Simulation summary

According to HSE06-D3(BJ)//r²SCAN+rVV10, a neutral N atom on Ge's site in clean Ge(111)-2×2 adatom surface (cell cross-section 1.66 nm² parallel to the surface) (remark: r2SCAN+rVV10 missed its lab check; may include the trapping of the dopant's carrier) has a layer-6-to-top-layer threefold-site segregation energy, negative if favourable of -1.73 eV and an E$_{seg}$(6→3), negative = favourable of -0.91 eV.